We ran ωB97X-D3(BJ) on the post-reactive complex for RhCl₃ + BBr₃ → RhBrCl₂ + BBr₂Cl (ligand exchange, gas phase) (singlet) and found that its Rh–Br distance for the extra bond between the two reactants is 2.58 angstrom, its Rh–Br Mayer BO (additional inter-reactant bond) is 0.50 and its sum of Hirshfeld atomic charges Σq over the fragment from reactant 1 is -0.21 e.